Simulation summary

Cs2MgPbS4 [I-42m, #121] by DFT-HSE06 -> calculated bandgap 2.58 eV
TaV2Mo3 [Cmmm, #65] by PET-MAD-S 1.6 (machine-learned potential) -> modulus of rigidity (Hill average) 68.22 GPa, Hill-averaged Young's modulus 180.9 GPa, ν_VRH 0.326, polycrystalline longitudinal sound velocity 5.065 km s⁻¹, polycrystalline shear wave velocity 2.575 km s⁻¹, Debye temperature from elastic constants 345.7 K
Ta2NbSi6 [C222, #21] by DFT-PBEsol -> electronic density of states near the Fermi level (within about 0.2 eV) 0.347 states/eV per atom, modulus of rigidity (Hill average) 149.6 GPa, Hill-averaged Young's modulus 357.1 GPa, ν_VRH 0.194, polycrystalline longitudinal sound velocity 7.003 km s⁻¹, polycrystalline shear wave velocity 4.317 km s⁻¹
LaIn [Cmcm] by DFT-HSE06 -> electronic density of states near the Fermi level (within about 0.2 eV) 0.712 states/eV per atom, average Fermi velocity 2.474 10⁵ m/s
ordered CuInSe0.5S0.5Te [C2, #5] by r2SCAN+D3(BJ)-ATM (remark: doubtful: the gap is so narrow that the bands may be inverted) -> conduction-band effective mass 0.05 m_0
ZrNbAlC [P-6m2] by DFT-PBEsol -> B_0 160 GPa
PbSe2 [Pnnm, #58] by DFT-r2SCAN -> calculated lowest direct bandgap 0.698 eV
SrMoF6 [I4/m], +2% uniaxial strain along [110] by DFT-r2SCAN (remark: doubtful: the cells may differ in a second way, such as a distortion that only some of them made, so their differences needn't come from the stated change; without LO-TO splitting) -> ω_max(Γ) 634 cm⁻¹
ordered In0.25Ga0.25Al0.5Sb [P-4m2, #115] by DFT-PBEsol -> V/N 30.2 Å^3/atom
IrAg2In3 [P2/m] by DFT-HSE06 -> minimum optical phonon frequency ω_min at the Γ point (imaginary modes negative) 36.60 cm⁻¹
TiPdPtGa [F-43m, #216] by MACE-MPA-0 (machine-learned potential) -> V/N 15.4 Å^3/atom
VMoS2Se2 [P-6m2, #187] by DFT-HSE06 (remark: doubtful: it includes the strain energy of another functional's geometry) -> formation energy per atom -0.88 eV atom⁻¹
Sn5C3Ge2 [I-4m2] by DFT-r2SCAN -> electronic density of states near the Fermi level (within about 0.2 eV) 0.083 states/eV per atom
Cs2VI3F [Immm, #71], uniaxial strain ∥ [010]: +1% by DFT-HSE06 -> highest spin magnetic moment among all atomic sites 2.479 Bohr magnetons, E_strain 0.385 meV/atom, tension-positive uniaxial stress 0.325 GPa
SrZn2F6 [C2/m, #12], +1.2% (001) biaxial strain by DD-r2SCANH -> calculated bandgap 10.61 eV
ordered Ba0.25Ca0.75Pb2 [R32, #155] by PET-MAD-S 1.6 (machine-learned potential) -> minimum optical phonon frequency ω_min at the Γ point (imaginary modes negative) -61.93 cm⁻¹